Simulation summary

formula; symmetry; system; method; result; expt.
BN; F4̄3m; -1.5% [111] uniaxial strain; DFT-r2SCAN; "a-axis length 3.598 angstrom; crystallographic density Dx 3.539 g/cm^3; average nearest-neighbor distance ⟨dNN⟩ 1.543 angstrom; min. N–1NN distance 1.543 angstrom; largest N–ligand distance in the first coordination shell 1.563 angstrom; average strain perpendicular to the loading direction 0.117 %"; "BN (zinc blende, F-43m): a = 3.615 Å (high-pressure form); unstrained BN (cubic (cBN), F-43m): density = 3.43 g/cm³ (293 K)"
PdSnBi₂; Cmmm; -; DFT-PBEsol; B0 60 GPa; -